{"compound": "In2CO", "space_group": "R-3m", "method": "DFT-PBE", "volume [Å³/atom]": 14.1}
{"compound": "SiMo4Ge7", "space_group": "Pm, #6", "system": "(001) plane strained biaxially by +1.5%", "method": "DFT-PBEsol", "density of states within about 0.4 eV of the Fermi level [states/eV per atom]": 0.156, "energy relative to the unstrained cell [meV/atom]": 7.349, "mean in-plane stress, positive in tension [GPa]": 5.158}
{"compound": "anti-K2NiF4-type Ca4P2O", "method": "PET-OMat-S (machine-learned potential)", "volume [Å³/atom]": 22.0}
{"compound": "Ta3Co3Ge2Si", "space_group": "P-6", "method": "MACE-MPA-0 (machine-learned potential)", "energy of formation [eV/atom]": -0.44}
{"compound": "HfZr2Nb2N5", "space_group": "R3m", "system": "at 16 GPa", "method": "DFT (r2SCAN)", "volume [Å³/atom]": 10.9}
{"compound": "CdCl2-type NiI2", "space_group": "R-3m", "method": "rev-vdW-DF2", "remark": "not the ground state", "volume [Å³/atom]": 28.9}
{"compound": "ZrMgLi2O4", "space_group": "I-4m2, #119", "system": "+1.6% axial strain in the [001] direction", "method": "DFT (r2SCAN)", "theoretical smallest direct gap [eV]": 3.896}
{"compound": "TiWAl6", "space_group": "C2/m", "method": "EAM (force field)", "remark": "doubtful: it relaxed to a cell whose proportions differ from the given one's by over 8%", "volume [Å³/atom]": 16.8}